First-principles data

DSH gives beryllium diphosphide (P21/c) (+1% (010) biaxial strain) a calculated minimum direct band gap of 1.927 eV.
rev-vdW-DF2 gives VHf2Se4Te2 (Cm) an average DOS within approximately ±0.2 eV of the Fermi level of 0.434 states/eV per atom, a near-EF spin polarization of 66.00 % and a largest on-site spin moment of 1.379 Bohr magnetons.
PET-OMAD-S (machine-learned potential) gives Au4Zr (I4/m) a polycrystalline shear modulus in the Voigt-Reuss-Hill approximation of 40.75 GPa, a Hill-averaged Young's modulus of 112.2 GPa, an elastic stiffness coefficient c11 of 182.1 GPa, an elastic stiffness coefficient c12 of 136.1 GPa, an elastic stiffness coefficient c13 of 135.8 GPa and an elastic stiffness coefficient c33 of 184.8 GPa.
DFT-r2SCAN gives Nb2S5 (C2/m) a ΔHf of -0.82 eV/atom.
PET-OMat-S (machine-learned potential) predicts that Y4Sc3 (I4/mmm) has a bulk elastic modulus of 40 GPa.
PBEsol+DMFT predicts that C12H12Br2Cl2CuN2 (P-1) (+3% (001) biaxial strain) has a calculated band gap Eg of 0.00 eV.
DFT-PBEsol predicts that AlTlAgNaS4 (I-4) has an average volume per atom of 23.9 A^3/atom.
TPSS gives Ga3Ag2Sr (P6/mmm) a ΔHf of -0.30 eV/atom.
DFT-HSE06 predicts that strontium aluminum niobate (P4/mmm) has a calculated minimum direct band gap of 2.513 eV.
DFT-r2SCAN gives orthorhombic magnesium silicon nitride (+1.6% strain applied along the [001] axis) a conduction-band effective mass of 0.36 mₑ.
PBEsol+DMFT predicts that ReCoSi (P-62m) has a largest screened d-shell local moment in the paramagnetic phase of 0.219 Bohr magnetons, a largest instantaneous d-electron local moment of 1.385 Bohr magnetons and a quasiparticle mass renormalization of 1.301.
r²SCAN+rVV10 gives Cr4TiHf (Pmma) (-3% strain applied along the [100] axis) an average DOS within approximately ±0.4 eV of the Fermi level of 0.623 states/eV per atom, a strain energy of 8.120 meV atom⁻¹ and a uniaxial stress (+ tensile, − compressive) of -6.143 GPa.